Task: estimate the r2SCAN+rVV10 result for beta-TeO₃ (remark: or more).
Answer: electrons' distance to the next band at their edge 5.00 eV